{"compound": "Al₂As₅BGa₂", "space_group": "R3m, No. 160", "system": "-1.2% uniaxial strain along [0001]", "method": "SevenNet-0 (machine-learned potential)", "E(ε) − E(0) [meV atom⁻¹]": 1.034, "σ (uniaxial, tension positive) [GPa]": -1.284}
{"compound": "Bi₄Lu₂O₉", "space_group": "C2/m, No. 12", "method": "vdW-DF-C09", "calculated smallest valence-to-conduction band gap at the same k-point [eV]": 1.209}
{"compound": "CuGeSn₂Sr", "space_group": "I4mm, No. 107", "method": "PET-OMat-S (machine-learned potential)", "formation energy per atom [eV per atom]": -0.33}
{"compound": "Ge₃Mg₂", "space_group": "C2/m, No. 12", "method": "rSCAN", "mean atomic volume [A^3/atom]": 19.2}
{"compound": "CdInLiSeTe₂", "space_group": "P1, No. 1", "system": "P1 order with 56% unlike pairs", "method": "DFT-r2SCAN", "remark": "doubtful", "directionally averaged hole effective mass (harmonic mean) [m_0]": 0.390}
{"compound": "CdCrRh₂", "space_group": "P4/mmm, No. 123", "method": "DFT-PBEsol", "mean atomic volume [A^3/atom]": 14.1}
{"compound": "LaY₄", "space_group": "Cmmm, No. 65", "method": "DFT-PBEsol", "calculated band gap [eV]": 0.00}
{"compound": "PtSi₂Ti", "space_group": "Pmmm, No. 47", "method": "DFT-r2SCAN", "unit-cell edge length a [Å]": 3.525, "b-axis length [Å]": 3.802, "c-axis length [Å]": 4.220, "mass per unit volume [g cm⁻³]": 8.781, "mean distance to the closest neighbouring atom [Å]": 2.592, "d_min(Ti–first shell) [Å]": 2.592}